Calculated properties

DFT (LDA) run on NiPt2Ti3Ge3 (11-20) surface (space group P3m1), 4.1 Å thick finished: ionization potential (IP) = 4.28 eV